First-principles data

transition-state theory on rev-vdW-DF2//r2SCAN+rVV10 gives the reaction Hf(NMe2)4 → Hf(NMe2)3* + NMe2* (Hf(NMe2)4 = tetrakis(dimethylamido)hafnium) at a full inhibitor layer of 3-hexyne (bound by hexyne → C6H9* + ½ H2; 3.4 per nm²) on bare tungsten(110) (at a gas pressure of 10 Pa, in a 1.48 nm² simulation cell) (remark: not checked against measurements; from a constrained structure, not a true saddle; the final products' energy is unknown; with estimated vibrations) a log10 of the net rate per site in s⁻¹, ignoring competing reactions (150 °C) of -44.6, a log10 of the net rate per site in s⁻¹, ignoring competing reactions (250 °C) of -37.4 and a log10 of the net rate per site in s⁻¹, ignoring competing reactions (350 °C) of -32.5.

RPBE on rescaled r2SCAN geometries predicts that a freestanding 0.72 nm (0001) film of tantalum(III) nitride (TaN) [P-6m2, #187] (5 atomic layers thick, Ta-terminated top and bottom, top side covered with 6.7 ordered N adatoms per nm², current in the [1-100] direction at 300 K) (remark: not checked against measurements) has a ballistic conductance per width (Fermi level shifted by -0.2 eV) of 7.44 G₀/nm, a ballistic conductance per width (Fermi level shifted by -0.1 eV) of 7.18 G₀/nm, a ballistic conductance per width (Fermi level shifted by +0.1 eV) of 6.02 G₀/nm and a ballistic conductance per width (Fermi level shifted by +0.2 eV) of 5.75 G₀/nm.

r2SCAN + Kubo-Greenwood on PBEsol geometries predicts that oxygen atoms inserted at random interstitial positions in rhodium aluminide (RhAl) [Pm-3m, #221] (defect-to-lattice-site ratio 11.8:100, frozen ions, orientationally averaged) (remark: not checked against measurements; not fully relaxed) has a residual resistivity of 242 μΩ cm and a residual resistivity per defect concentration of 21 μΩ cm per % of sites.

rev-vdW-DF2//r2SCAN+rVV10 gives the reaction GeH2* → Ge* + H2(g) (elimination from an adsorbed fragment; the group's H leaves with one of its own H atoms) bridging neighbouring atoms of two dimers in one row (Si and Si) on clean Si(001)-(2×1) apart from the reaction site (surface supercell of 2.36 nm²) (remark: not checked against measurements; a state with two lone dangling bonds may have a lower, spin-polarized form) a reaction energy (to the separated products) of 0.40 eV and a reaction energy (to the adsorbed products, before desorption) of 0.99 eV.

transition-state theory on r2SCAN+rVV10 (no better than guessing on published processes) predicts that the initial uptake of tricarbonyl(trimethylenemethane)ruthenium after the inhibitor (dimethylamino)trimethylsilane (100 Pa; a layer with a one-molecule gap in each cell wherever it stays) on bare Ru(0001) versus amorphous SiO2 with 4.1 F per nm² (precursor partial pressure 10 Pa) (remark: this method missed its lab check on sticking probabilities; first steps on ideal surfaces, not a film's selectivity; one patch of a glass that a learned potential made; the slab has a lower form; this approach missed its lab check on selectivity; uptake on Ru(0001) may be too high; uptake on fluorinated SiO2 is rough) has a log10 of the uptake rate on Ru(0001) over that on fluorinated SiO2 (150 °C) of 21.4, a log10 of the uptake rate on Ru(0001) over that on fluorinated SiO2 (250 °C) of 18.0 and a log10 of the uptake rate on Ru(0001) over that on fluorinated SiO2 (350 °C) of 15.7.

PBEsol + defect scattering theory predicts that a Mn_Ru center in elemental ruthenium (Ru) [P63/mmc, #194] (remark: it's magnetic in only some functionals) has a residual resistivity in the dilute limit (averaged over directions) of 0.879 μΩ cm per at.%.

scalar-relativistic CCSD(T) predicts that an isolated pair of neutral N and Ne atoms (lowest electronic state found, relative to the separate atoms) (remark: not checked against measurements) has an interaction energy (0.3 Å apart) of 769.0 eV, an interaction energy (0.35 Å apart) of 539.7 eV, an interaction energy (0.4 Å apart) of 382.7 eV, an interaction energy (0.45 Å apart) of 274.5 eV, an interaction energy (0.5 Å apart) of 199.1 eV and an interaction energy (0.6 Å apart) of 108.1 eV.

ωB97M-V//ωB97X-D3(BJ) gives the Cl⁻ + HfF2Cl dissociation channel of isolated HfF2Cl2⁻ (remark: not checked against measurements) a dissociation energy at 0 K of 2.53 eV.

HSE06 + Boltzmann transport with a constant mean free path gives Nb4N5 [I4/m] (r2SCAN structure) (remark: the same calculation in r2SCAN missed its lab check; so anisotropic that a polycrystal's value can lie far from the mean) an ordinary weak-field Hall coefficient at 295 K (negative if electron-like) (field along a) of -2.49 ×10⁻¹⁰ m³/C, an ordinary weak-field Hall coefficient at 295 K (negative if electron-like) (field along c) of -15.2 ×10⁻¹⁰ m³/C and an ordinary weak-field Hall coefficient at 295 K (negative if electron-like) (averaged over directions) of -6.73 ×10⁻¹⁰ m³/C.

RPBE gives carborundum (SiC) [F-43m, #216] ([100] tensile deformation with full transverse and shear relaxation) (remark: not checked against measurements) an engineering tensile strain at the peak stress of 32.5 %.

transition-state theory on rev-vdW-DF2//r2SCAN+rVV10 gives the reaction MoCl5 → MoCl4* + Cl* at a full inhibitor layer of aniline (bound by aniline + OH* → C6H6N* + H2O; 4.5 per nm²) on amorphous Al2O3 with 7.2 OH per nm² (1.11 nm² cell, gas at 10 Pa) (remark: not checked against measurements; a structure isn't fully relaxed; from a constrained structure, not a true saddle; one patch of a glass that a learned potential made; the final products' energy is unknown; the slab has a lower form; with estimated vibrations) a log10 of the net rate per site in s⁻¹, ignoring competing reactions (250 °C) of -36.7, a log10 of the net rate per site in s⁻¹, ignoring competing reactions (400 °C) of -29.1 and a log10 of the net rate per site in s⁻¹, ignoring competing reactions (550 °C) of -24.2.

PBEsol on r2SCAN+rVV10 geometries gives BaTiO3 perovskite with 2 Y on Ti sites and 1 oxygen vacancy per 8 f.u. (most stable configuration found, fully relaxed, P1 symmetry, pseudocubic a ≤ b ≤ c) (remark: not checked against measurements) a mean Born effective charge of Ti along a of 5.39 e, a mean Born effective charge of Ti along b of 5.40 e, a mean Born effective charge of Ti along c of 4.83 e, a mean Born effective charge of O along a of -2.76 e, a mean Born effective charge of O along b of -2.76 e and a mean Born effective charge of O along c of -2.67 e.

DFT (r2SCAN) predicts that wurtzite AlN with In on 16.7% of the cation sites ((0001) film at 0% biaxial strain, one quasi-random Al40In8N48 cell, uniform polarization reversal through the layered hexagonal structure) (remark: the same calculation in r2SCAN+rVV10 missed its lab check; real films switch at far lower fields) has an intrinsic coercive field from the path's steepest slope (forward) of 40.5 MV/cm and an intrinsic coercive field from the path's steepest slope (backward) of 40.3 MV/cm.

CCSD(T)//ωB97X-D3(BJ) predicts that the gas-phase dissociative ionization e⁻ + IrH2Cl → IrH2⁺ + Cl + 2 e⁻ (remark: not checked against measurements) has a thermochemical threshold energy at 0 K of 12.16 eV.

DFT-PBEsol gives Ca-substituted polar orthorhombic Hf0.5Zr0.5O2 with Ca on 3.12% of cation sites and 1.56% of the O sites vacant to compensate it ((001) film, -2% biaxial strain, Zr16Hf15CaO63 SQS cell, single domain, axis 1 = long axis, axis 3 ∥ P (fluorite reference)) (remark: not checked against measurements; functionals disagree widely) a piezoelectric constant d33,f of a clamped film (along its normal) of -1.77 pm/V.

transition-state theory on r2SCAN+rVV10 (no better than guessing on published processes) predicts that the initial uptake of (1-ethyl-1,4-cyclohexadiene)(ethylbenzene)ruthenium after the inhibitor acetylacetone (enol) (100 Pa; a full layer wherever it stays) on bare TiN(100) substrate compared with an amorphous Si3N4 substrate exposing 4.3 NH2 and 4.3 NH sites per nm² (precursor partial pressure 10 Pa) (remark: this method missed its lab check on sticking probabilities; first steps on ideal surfaces, not a film's selectivity; one patch of a glass that a learned potential made; the limits are for a further step that takes 1 s or no time; the slab has a lower form; this approach missed its lab check on selectivity; uptake on Si3N4 is rough; uptake on TiN(100) may be too low) has a lower limit of log10 of the uptake rate on TiN(100) over that on Si3N4 (150 °C) of -43.5 and a upper limit of log10 of the uptake rate on TiN(100) over that on Si3N4 (150 °C) of -41.2.

ωB97M-V with measured sublimation enthalpies gives the reaction MoOCl4(g) + 4/3 (CH3)2NNH2(g) → Mo(s) + 4/3 CH3NCH2(g) + 2/3 N2(g) + 1/2 O2(g) + 4 HCl(g) (remark: this method missed its lab check) a reaction enthalpy at 298 K of 1.40 eV.

LAK gives Au2Sc [I4/mmm, #139] (r2SCAN lattice parameters and atomic positions) a product ρλ of resistivity and mean free path (constant mean free path, along a) of 15.9 ×10⁻¹⁶ Ω m², a product ρλ of resistivity and mean free path (constant mean free path, along c) of 16.4 ×10⁻¹⁶ Ω m² and a product ρλ of resistivity and mean free path (constant mean free path, from the conductivity's mean over directions) of 16.1 ×10⁻¹⁶ Ω m².

r2SCAN on r2SCAN+rVV10 geometries gives the reaction Si-Si + H2 → Si-H + H-Si of one molecule with one Si-Si bond in silicon (amorphous, hydrogenated, 10 at.% H, cell formula H12Si108) (at one 2.37 Å bond selected for its low-energy transition state, attacked Si coordinated to 4 Si, leaving Si to 4 Si at 84°, 121° and 131° to that bond) (remark: not checked against measurements; a learned potential made the glass; some cells of the glass have a lower form) an energy of the molecule beside the bond before it reacts (relative to the free gas and the empty glass) of 0.31 eV.

rev-vdW-DF2 predicts that the reaction cyclo[CH(SiH3)CHCHCHCH]* → (Cp)* + SiH3* on Si-terminated IrSi(011) (axes b < a < c) (remark: a much lower path may exist; it probably has a faster way to split) has a Si-C distance in the transition state (breaking bond) of 2.23 Å, a magnitude of the transition state's imaginary frequency (rigid slab) of 201 cm-1, a net Bader charge on the adsorbate in the transition state of -0.83 e and a zero-point correction to the forward barrier of -0.08 eV.

transition-state theory on rev-vdW-DF2//r2SCAN+rVV10 (no better than guessing on published processes) gives the initial uptake of trimethylaluminium after the inhibitor butanethiol (100 Pa; a layer with a one-molecule gap in each cell wherever it stays) on bare Cu(111) versus amorphous SiO2 with 4.1 OH per nm² (precursor at 10 Pa) (remark: this method missed its lab check on sticking probabilities; first steps on ideal surfaces, not a film's selectivity; one patch of a glass that a learned potential made; the limits are for a further step that takes 1 s or no time; the slab has a lower form; this approach missed its lab check on selectivity; uptake on Cu(111) may be too high) a lower limit of log10 of the uptake rate on Cu(111) over that on SiO2 (150 °C) of -14.1, a lower limit of log10 of the uptake rate on Cu(111) over that on SiO2 (250 °C) of -12.3, a upper limit of log10 of the uptake rate on Cu(111) over that on SiO2 (150 °C) of -7.3 and a upper limit of log10 of the uptake rate on Cu(111) over that on SiO2 (250 °C) of -6.7.

transition-state theory with Eckart tunneling on PW6B95-D3(BJ)//ωB97X-D3(BJ) gives the gas-phase protolysis Ti(N(CH3)2)4 + CH3OH → Ti(N(CH3)2)3(CH3O) + HN(CH3)2 (remark: the same calculation in ωB97M-V missed its lab check on rates; overstated, as the saddle lies below the reactants) a log10 of the rate constant in cm³ molecule⁻¹ s⁻¹ (100 °C, high-pressure limit) of -15.4, a log10 of the rate constant in cm³ molecule⁻¹ s⁻¹ (200 °C, high-pressure limit) of -15.3, a log10 of the rate constant in cm³ molecule⁻¹ s⁻¹ (300 °C, high-pressure limit) of -15.2 and a log10 of the rate constant in cm³ molecule⁻¹ s⁻¹ (400 °C, high-pressure limit) of -15.1.

TASK on r2SCAN geometries gives Sb-doped InGaZnO4 (R3m, 25% of In sites substituted, 3.1×10²¹ cm⁻³) (host crystal with unmixed Ga and Zn layers at its undoped r2SCAN lattice constants, regularly spaced neutral dopants, without spin-orbit effects) (remark: not checked against measurements) a shift of the valence band edge on doping (aligned at the host's cores) of -0.009 eV, a spectral weight kept by the valence band edge of 99 % and a share of the valence band edge on Sb of 0.1 %.

transition-state theory on optB88-vdW//r2SCAN+rVV10 (no better than guessing on published processes) predicts that the initial uptake of HfCl4 after the inhibitor diethyl sulfide (100 Pa; a layer with a one-molecule gap in each cell wherever it stays) on clean Ru(0001) vs. amorphous HfO2 with 6.7 OH/nm² (precursor partial pressure 10 Pa) (remark: r2SCAN+rVV10 missed its lab check on sticking probabilities; first steps on ideal surfaces, not a film's selectivity; one patch of a glass that a learned potential made; this approach missed its lab check on selectivity; uptake on HfO2 may be too high; uptake on Ru(0001) is rough) has a log10 of the uptake rate on Ru(0001) over that on HfO2 (150 °C) of 0.0, a log10 of the uptake rate on Ru(0001) over that on HfO2 (250 °C) of 0.0 and a log10 of the uptake rate on Ru(0001) over that on HfO2 (350 °C) of 0.0.

RPBE//r2SCAN+rVV10 gives the etch step CH3F(g) → CH3 (on 1 Pd) + F (on 3 Pd) (CH3F breaking its C-F bond) on adsorbate-free Pd(111) (cell area 1.05 nm²) (remark: not checked against measurements; its electronic state is in doubt) an activation barrier (from the adsorbed state) of 1.89 eV, a transition-state energy (relative to the separated reactants) of 2.12 eV, a reverse barrier of 1.41 eV and an overall barrier (largest rise from any state to a later one) of 2.12 eV.

ωB97M-V//ωB97X-D3(BJ) gives gaseous OsI4⁻ (quartet, anion of: osmium tetraiodide) an electronic energy of the sextet relative to the quartet of 0.20 eV and an electronic energy of the doublet relative to the quartet of 0.29 eV.

DFT (LDA) predicts that polar orthorhombic Hf0.5Zr0.5O2 (space group 29) with a cation-site Ge fraction of 6.25% ((001) growth plane, -3% biaxial strain, disorder represented by a single quasi-random Hf15Zr15Ge2O64 supercell) (remark: not checked against measurements) has a mean static permittivity (at fixed strain) of 21.0, a static permittivity normal to the film (at fixed strain) of 22.5, a mean optical permittivity of 5.35, a static permittivity along the long axis a (at fixed strain) of 18.6, a static permittivity along b (at fixed strain) of 21.9 and a static permittivity along the polar axis c (at fixed strain) of 22.5.

HSE06 (relaxed in HSE06) predicts that N occupying the oxygen site in amorphous 1:3:2 In-Ga-Zn oxide (site average) (remark: a learned potential made the glass; not checked against measurements, and a related check on crystals missed) has a transition level below conduction band (+1/0) of 1.17 eV, a transition level below conduction band (0/-1) of 1.19 eV, a transition level above valence band (+1/-1) of 1.66 eV, a transition level above valence band (+1/0) of 1.71 eV and a transition level above valence band (0/-1) of 1.69 eV.

RPBE//rev-vdW-DF2 gives NH adsorbed on N/Ti-terminated TiN(100) (remark: the same calculation in rev-vdW-DF2 missed its lab check) a formation energy (against NH3(g) and H2(g)) of 0.78 eV.

rev-vdW-DF2 gives SiH2CH3 adsorbed on Si-terminated Mo3Si(110) a shortest bond from adsorbate Si to surface Si of 2.42 Å, a shortest bond from adsorbate Si to surface Mo of 2.50 Å, a shortest bond from adsorbate H to surface Mo of 1.79 Å, a C-H bond length within the adsorbate of 1.10 Å, a C-Si bond length within the adsorbate of 1.87 Å and a longest Si-H bond length within the adsorbate of 1.77 Å.

r2SCAN with HSE06 band edges + a hydrogenic model with r2SCAN's band mass gives P on Si's site in FeSi-type RuSi [P213] (in the growth that favours it most, with chemical potentials relative to the elements of -0.76 eV for P and -0.77 eV for Si) (remark: an unsure finite-size correction; not checked against measurements) a formation energy with Fermi level at valence band top (charge 0) of 0.79 eV.

ωB97M-V//PBE0-D3(BJ) predicts that the gas-phase reaction Ag(Me-amd) → Ag + Me-amd (Me-amd: N,N'-dimethylacetamidinato) (remark: not checked against measurements) has a bond dissociation enthalpy at 298 K of 198.4 kJ/mol, a Gibbs energy of reaction at 298 K and 1 bar of 161 kJ/mol, a Gibbs energy of reaction at 500 K and 1 bar of 135 kJ/mol and a Gibbs energy of reaction at 700 K and 1 bar of 109 kJ/mol.